DFT results

compound & case & theory & remark & ΔE$_B$(Ga 1s, initial state) with respect to the pristine-film Ga average [eV] & defect-induced initial-state shift in the Ga 1s binding energy of the same atom [eV] \\
\hline
amorphous InGaZnO4 of low density (5.53 g/cm³) & Ga atom (bonded to 4 O; 3.99 Å from the defect) at interstitial H (charge -1; as a hydroxyl; nearest metals Zn at 2.4 Å, Ga at 2.5 Å, In at 2.5 Å, In at 2.8 Å and Ga at 3.2 Å) & DFT (r2SCAN) & not checked against measurements; a learned potential made the glass; metals trap two of the electrons, and in HSE06 such forms are almost never as stable as charge +1; includes a lasting rearrangement of the glass; without the cell's charged background, about 0.2 eV higher per unit of positive charge; with the core hole its sign may differ & -0.17 & -0.34 \\